DFT-r2SCAN gives orthorhombic GaO8Pb4Ta (Cmmm, orthorhombic) (pressurized to 4 GPa) a mean atomic volume of 14.0 Å3/atom.
rev-vdW-DF2 predicts that rhombohedral Br6Cu2Te (R-3, rhombohedral) has a mean atomic volume of 28.2 Å3/atom.
PET-OMat-S (machine-learned potential) gives monoclinic CeCu2K2S4 (C2/m, monoclinic) a mean atomic volume of 22.9 Å3/atom.
vdW-DF2 predicts that trigonal HfSe3TeV (P3m1, trigonal) has a mean atomic volume of 27.6 Å3/atom.
DFT (LDA) gives K2InH5 (P4/mmm) a mean atomic volume of 16.1 Å3/atom.
DFT-r2SCAN gives Rb2SnPbAsBi (P3m1) (P3m1 order with 0% unlike pairs) a mean atomic volume of 38.4 Å3/atom.
HSE12s gives hexagonal HfMo4N2Si (P-6m2, hexagonal) a mean atomic volume of 13.4 Å3/atom.
r²SCAN+rVV10 gives tetragonal CuNi4SbSn2 (I4/mmm, tetragonal) a mean atomic volume of 16.2 Å3/atom.
DFT-PBEsol gives monoclinic Ga9Mn3Y (C2/m, monoclinic) (remark: doubtful: the run may have ended in a false, metastable or unconverged electronic or spin state) a mean atomic volume of 15.0 Å3/atom.
DFT-r2SCAN gives tetragonal germanium carbide (P-4m2, tetragonal) a mean atomic volume of 12.5 Å3/atom.
DFT-PBEsol gives monoclinic Al2AsGaInSb3 (Pm, monoclinic) (biaxially strained by -1% in the (001) plane) a mean atomic volume of 28.4 Å3/atom.
DFT-PBEsol gives trigonal CoCu (P3m1, trigonal) a mean atomic volume of 10.9 Å3/atom.